Simulation summary

dielectric-dependent range-separated hybrid r2SCAN predicts that (Fe_MoV_S) pair in suspended monolayer 2H-MoS₂ has a stable charge state at midgap Fermi level of 0.00 e, a maximum stable charge state of 1 e and a lowest thermodynamically stable charge state of -1 e.
HSE06 predicts that CH2 on S's site in free-standing monolayer 2H-WS2 has a stable charge state at midgap Fermi level of 0.00 e and an only stable defect charge of 0.00 e.
dielectric-dependent range-separated hybrid r2SCAN gives N_Se in free-standing monolayer 2H-WSe₂ under 2% biaxial compressive strain a stable charge state at midgap Fermi level of -1 e, a maximum stable charge state of 0.00 e and a lowest thermodynamically stable charge state of -1 e.